First-principles data

[PET-OMAD-S (machine-learned potential)] monoclinic Si₂CGe (Cm), -2.4% uniaxial deformation along [100]: E_strained − E_unstrained = 5.692 meV/atom, uniaxial normal stress (compression negative) = -4.936 GPa
[PET-OMat-S (machine-learned potential)] CsKHfF6 (P3m1), -2.4% biaxial strain in the (0001) plane: E_strained − E_unstrained = 2.861 meV/atom, mean in-plane normal stress in the tension-positive convention = -1.024 GPa
[LDA] rhombohedral ordered AlP₀.₅As₀.₅ (R3m), under biaxial strain of +2.4% in the (0001) plane, other dimensions fixed: E_strained − E_unstrained = 14.69 meV/atom, mean in-plane normal stress in the tension-positive convention = 4.407 GPa
[MACE-MPA-0 (machine-learned potential)] rhombohedral YSc₂In₂N₅ (R-3m), -0.5% biaxial strain parallel to (11-20): E_strained − E_unstrained = 0.627 meV/atom, mean in-plane normal stress in the tension-positive convention = -1.603 GPa
[MACE-MPA-0 (machine-learned potential)] orthorhombic Li₂MnNbO₄ (Imma), +1.5% biaxial strain parallel to (010): E_strained − E_unstrained = 2.700 meV/atom, mean in-plane normal stress in the tension-positive convention = 2.689 GPa
[SCAN] ordered In₀.₅Ga₀.₅S₀.₅Se₀.₅, atomically thin sheet, +1.5% in-plane biaxial strain: E_strained − E_unstrained = 3.617 meV/atom, mean normal membrane stress (tension positive) = 1.284 N/m
[rev-vdW-DF2] monoclinic PtPdSe₃S (P2₁), -1.5% uniaxial deformation along [010]: E_strained − E_unstrained = 1.853 meV/atom, uniaxial normal stress (compression negative) = -1.782 GPa
[PBE] trigonal GaAlNP (P3m1), sheared by +3% between the [11-20] and [1-100] axes: E_strained − E_unstrained = 2.403 meV/atom, τ = 1.798 GPa
[rSCAN] orthorhombic ordered Si₀.₅Ge₀.₅ (Pmma), +2.4% uniaxial deformation along [001] (remark: doubtful: it includes the strain energy of another functional's geometry): E_strained − E_unstrained = 7.922 meV/atom
[MACE-MPA-0 (machine-learned potential)] rhombohedral CoNi₄Si₁₀ (R-3m), -2.25% uniaxial deformation along [0001]: E_strained − E_unstrained = 4.178 meV/atom, uniaxial normal stress (compression negative) = -4.602 GPa
[r2SCAN] HfZrO4 (Pc), -0.5% biaxial strain in the (010) plane: E_strained − E_unstrained = 0.446 meV/atom, mean in-plane normal stress in the tension-positive convention = -1.226 GPa
[PBE] In5P2As3 (Imm2), -1% biaxial strain in the (010) plane: E_strained − E_unstrained = 1.879 meV/atom, mean in-plane normal stress in the tension-positive convention = -1.071 GPa
[PET-OMAD-S (machine-learned potential)] monoclinic Sc₅Al₂P₇ (C2/m), +2% biaxial strain parallel to (010): E_strained − E_unstrained = 10.25 meV/atom, mean in-plane normal stress in the tension-positive convention = 4.417 GPa
[PBEsol] hexagonal K₅AgS₃ (P-62m), -3% biaxial strain parallel to (0001): E_strained − E_unstrained = 12.60 meV/atom, mean in-plane normal stress in the tension-positive convention = -2.233 GPa
[PET-MAD-S 1.6 (machine-learned potential)] tetragonal Pb₂CaTa₃O₉ (P4/mmm), -0.5% biaxial strain parallel to (001): E_strained − E_unstrained = 0.829 meV/atom, mean in-plane normal stress in the tension-positive convention = -2.042 GPa
[r2SCAN] monoclinic SnZnSi₂O₆ (C2/c), +2.25% biaxial strain parallel to (100): E_strained − E_unstrained = 4.477 meV/atom, mean in-plane normal stress in the tension-positive convention = 2.633 GPa
[GFN1-xTB (tight binding)] monoclinic ordered Hf₀.₂₅Ti₀.₇₅N (C2/m), +1.2% biaxial strain parallel to (100): E_strained − E_unstrained = 3.634 meV/atom, mean in-plane normal stress in the tension-positive convention = 4.240 GPa
[r2SCAN] rhombohedral ordered RuGe₀.₂₅Si₀.₇₅ (R3), -3% biaxial strain parallel to (0001): E_strained − E_unstrained = 35.96 meV/atom, mean in-plane normal stress in the tension-positive convention = -14.79 GPa
[PET-MAD-S 1.6 (machine-learned potential)] trigonal Ga₂BAs₃ (P3m1), under biaxial strain of +3.6% in the (10-10) plane, other dimensions fixed: E_strained − E_unstrained = 29.96 meV/atom, mean in-plane normal stress in the tension-positive convention = 6.213 GPa
[MACE-MPA-0+D3(BJ) (machine-learned potential)] cubic InF₃ (Pm-3m), -3% biaxial strain parallel to (110): E_strained − E_unstrained = 12.76 meV/atom, mean in-plane normal stress in the tension-positive convention = -3.917 GPa
[PET-OMAD-S (machine-learned potential)] trigonal CsBiRe₂O₈ (P-3m1), -3% biaxial strain parallel to (0001): E_strained − E_unstrained = 3.492 meV/atom, mean in-plane normal stress in the tension-positive convention = -0.745 GPa
[PBE+D3(BJ)] trigonal ordered GaTe₀.₂₅Se₀.₅S₀.₂₅ (P3m1), under biaxial strain of -4.5% in the (0001) plane, other dimensions fixed: E_strained − E_unstrained = 41.51 meV/atom, mean in-plane normal stress in the tension-positive convention = -6.369 GPa
[PET-OMat-S (machine-learned potential)] B2 NiAl (Pm-3m), +1% uniaxial deformation along [110]: E_strained − E_unstrained = 0.731 meV/atom, uniaxial normal stress (compression negative) = 1.945 GPa
[SevenNet-0+D3(BJ) (machine-learned potential)] tetragonal LaYAl₂O₆ (I-42m), +1.6% uniaxial deformation along [100]: E_strained − E_unstrained = 2.126 meV/atom, uniaxial normal stress (compression negative) = 4.005 GPa